thermal ALD MoSi2 from MoO2Br2 + SiHCl3 + H2 (in that order) on Mo/Si-terminated tetragonal MoSi2(110), doses: 10 Pa for 2 s then 100 Pa for 10 s then 100 Pa for 10 s, with 5 s purges / a mean-field microkinetic model on rev-vdW-DF2 (worse than guessing on published processes) (remark: this model missed its lab check; some by-products' volatility is assumed; by-products leave only because the model's crowding weakens their binding; self-limited growth, with solid SiO2 favoured) / net Mo growth per cycle at 300 °C 2.9 atoms/nm² / net Si growth per cycle at 300 °C 5.8 atoms/nm²
thermal ALD cycle MoCl5 / purge / Al(CH3)3 / purge for Mo on Mo(111), doses: 10 Pa for 2 s then 100 Pa for 10 s, with 5 s purges / a mean-field microkinetic model on optB88-vdW//rev-vdW-DF2 (worse than guessing on published processes) (remark: this model missed its lab check; saturation is unsure, as dense layers rebuild the surface; no growth of Mo, with solid C favoured; that may be false, as this functional puts deposition too far uphill) / net Mo growth per cycle at 100 °C 0.00 atoms/nm² / net Mo growth per cycle at 200 °C 0.00 atoms/nm² / net Mo growth per cycle at 300 °C 0.00 atoms/nm² / net Mo growth per cycle at 400 °C 0.00 atoms/nm²